Computed values

HSE run on MgSeO3 (magnesium selenite) [Pnma], (100) surface, 5.9 Å slab finished: surface energy σ = 0.53 J m-2
GGA-PBEsol run on AcGaF6 [R-3m], (11-20) surface, 3.6 Å slab finished: surface energy σ = 0.40 J m-2
HISS run on YScO4 [Cm], (010) surface, 3.5 Å slab (remark: doubtful: it includes the strain energy of another functional's geometry) finished: surface energy σ = 1.23 J m-2
r2SCAN+D3(BJ)-ATM+SOC run on CdSe (cadmium selenide) [P42/mnm], (001) surface, 8.6 Å slab (remark: doubtful: it includes the strain energy of another functional's geometry) finished: surface energy σ = 0.46 J m-2
HSE run on YMoN3 [P21/m], (010) surface, 5.4 Å slab finished: surface energy σ = 1.33 J m-2
HSE run on WTaAs3 [C2/m], (001) surface, 8.0 Å slab (remark: doubtful: it includes the strain energy of another functional's geometry) finished: surface energy σ = 1.29 J m-2
OFR2 run on SrAgTeF [P4/nmm], (100) surface, 10.7 Å slab (remark: doubtful: it includes the strain energy of another functional's geometry) finished: surface energy σ = 0.60 J m-2
GGA-PBEsol run on Fe2Co3Ge [P-3m1], (10-10) surface, 6.9 Å slab finished: surface energy σ = 2.40 J m-2
GGA-PBEsol run on Ti4TaRu3Al2 [P4mm], (110) surface, 4.3 Å film finished: surface energy σ = 2.17 J m-2
HSEsol run on Ca2CuO3 [Immm], (100) surface, 6.5 Å film (remark: doubtful: it includes the strain energy of another functional's geometry) finished: surface energy σ = 1.44 J m-2
LDA run on RhNi2Te6 [P-31m], (10-10) surface, 17.5 Å slab (remark: doubtful: it includes the strain energy of another functional's geometry) finished: surface energy σ = 0.76 J m-2
MS-B86bl run on In2SbTe [P4/mmm], (110) surface, 12.2 Å slab (remark: doubtful: it includes the strain energy of another functional's geometry) finished: surface energy σ = 0.21 J m-2
HSE run on URuB4 [Cmmm], (010) surface, 4.7 Å film (remark: doubtful: it includes the strain energy of another functional's geometry) finished: surface energy σ = 3.10 J m-2
r2SCAN+SOC run on TaVSi [Pnma], (001) surface, 3.9 Å slab (remark: doubtful: it includes the strain energy of another functional's geometry) finished: surface energy σ = 2.97 J m-2
HSE run on Rh5Cu [P4/mmm], (110) surface, 7.6 Å slab (remark: doubtful: it includes the strain energy of another functional's geometry) finished: surface energy σ = 2.55 J m-2
HSE run on La5FeAg2 [Pbam], (100) surface, 9.1 Å slab (remark: doubtful: it includes the strain energy of another functional's geometry) finished: surface energy σ = 0.59 J m-2